- (101) surface of α-cristobalite SiO$_{2}$ with a single-silanol density of 4.9 nm⁻², etch step (*O)3SiCl + H2O(g) → (*O)2SiCl(OH) + *OH (H2O breaking the Si-O back bond), 1.63 nm² surface cell: RPBE//r2SCAN+rVV10 (remark: not checked against measurements) adsorption energy before reaction (negative if bound) -0.40 eV
- H-covered 3C-SiC(001) 2×1 surface, reaction SiCl2(g) + H* → SiHCl2* (insertion in a surface bond) at a surface Si atom, 1.52 nm² surface cell: rev-vdW-DF2//r2SCAN+rVV10 (remark: not checked against measurements) adsorption energy before reaction (negative if bound) -0.39 eV, reaction energy (from the separated reactants to the product) -1.43 eV